1. CuPd5ReTi (#71): GGA-PBEsol electronic density of states near the Fermi level (within about 0.4 eV) 1.259 states/eV per atom, excess enthalpy over a mechanical mixture of I4/mmm Ti2Pd5Cu and I4/mmm Re2Pd5Cu -13.33 meV per atom
2. niobium(II) oxide (#221): revTPSS electronic density of states near the Fermi level (within about 0.4 eV) 0.397 states/eV per atom
3. Cu7Ni5 (#12), substitutional platinum impurity at the nickel site (next to 10 Cu and 2 Ni), 1 of 15 replaced: r²SCAN+rVV10 electronic density of states near the Fermi level (within about 0.4 eV) 0.804 states/eV per atom, spin polarization near the Fermi level -45.94 %, maximum site-projected spin moment 0.476 μB
4. FeNb6Pd (#200): OFR2 electronic density of states near the Fermi level (within about 0.4 eV) 0.910 states/eV per atom